DFT results

With r²SCAN+rVV10 + harmonic transition-state theory on rescaled rev-vdW-DF2 geometries and vibrations, we obtain for inward hopping of C at the Si termination of tetragonal WSi$_{2}$(112) (C at 1.2 at./nm², from its strongest binding site on the surface to its strongest within 2.15 Å below it) (remark: not checked against measurements; a lower route may have been missed) a base-10 logarithm of the rate constant in s⁻¹ at 200 °C of -0.6, a base-10 logarithm of the rate constant in s⁻¹ at 300 °C of 1.8 and a base-10 logarithm of the rate constant in s⁻¹ at 400 °C of 3.5.
With RPBE//rev-vdW-DF2, we obtain for adsorbed AlH(N(CH$_{3}$)$_{2}$)2 on CoAl(110) (Al/Co termination) (remark: the same calculation in rev-vdW-DF2 missed its lab check; some starts fell apart, so it may be short-lived) a ΔE$_{ads}$ (negative for stable adsorption) of -1.81 eV and a formation energy relative to Al(s), CH$_{4}$(g), NH$_{3}$(g) and H$_{2}$(g) of 2.74 eV.